First-principles data

* Mg₃In₄Bi₅ (#12): r2SCAN+rVV10 minimum magnesium–bismuth bond distance d_min 2.77 angstrom, minimum indium–bismuth bond distance d_min 3.07 angstrom, minimum magnesium–indium bond distance d_min 3.17 angstrom
* HfTiAu4 (P4/mmm): DFT (r2SCAN) net magnetization 0.070 T, spin polarization at the Fermi level 17 %
* Ce₅Nd₃N₈ (#166): DFT (r2SCAN) formation energy per atom -1.7 eV atom⁻¹
* Ag₅Te₆ (#12): r2SCAN+rVV10 C_abs/V of a small sphere in water (400–700 nm) 50 μm²/μm³, C_abs/V of a small sphere in water (700–1350 nm) 2.2 μm²/μm³
* Cs2MoCl4F2 (C2/m): hybrid DFT (HSE06) largest magnitude of the magnetisation integrated over one Mo-centred atomic sphere 1.03 μ_B
* Ba₃In₂Al (#14): DFT (r2SCAN) volume 39 Å3/atom
* La4Zn3Bi8 (I-42m): r2SCAN+rVV10 shear modulus μ 29.7 GPa, Young's modulus of elasticity 75.6 GPa, Poisson's coefficient ν 0.27, density 9.23 g/cm³, B 53.8 GPa, universal anisotropy index (5G_V/GR + KV/KR − 6) 0.69
* Cs₂Li₂SiO₄ (#2): DFT (r2SCAN) energy separation ΔE to the next valence band 0.02 eV